Crystal & Case & Theory & Remark & Binding energy E_b of the silicon 2p3/2 level with respect to the vacuum level of the surface without adsorbates (calibrated to one measured line) [eV] & Si 2p3/2 binding energy shift relative to the substrate peak [eV] & Initial-state component of the Si 2p3/2 binding energy shift with respect to the substrate line [eV] & Final-state (screening) contribution to the Si 2p3/2 binding energy shift from the substrate line [eV] \\
\hline
(2×1)-reconstructed Si(100) surface with each dimer atom capped by one H & surface Si atom (bonded to H and 2 Si, and to Ga of the adsorbate; 0.2 Å above the adsorbate-free surface's top heavy atom) beside reacted GaMe3 (split into C2H6Ga (on Si) and CH3 (on Si)), surface concentration Γ = 0.85 nm⁻² & r2SCAN ΔSCF on r2SCAN+rVV10 geometries & its lab check passed, but had no case like this; other products may be lower & 103.85 & 0.00 & -0.27 & 0.27 \\